First-principles data

crystal, space group, system, functional, result
LaGaOTe₂, No. 29, constrained to the LaGaOSe₂ lattice, HSE06, mean distance to the nearest neighbour 2.454 Å; mean distance from the Te site to its first shell of neighbours 2.560 Å
Ga₂Al₂PAs₃, No. 42, under biaxial strain of +1.5% in the (001) plane, GFN1-xTB (tight binding), "energy relative to the unstrained cell 2.702 meV/atom; mean in-plane stress, positive in tension 1.245 GPa"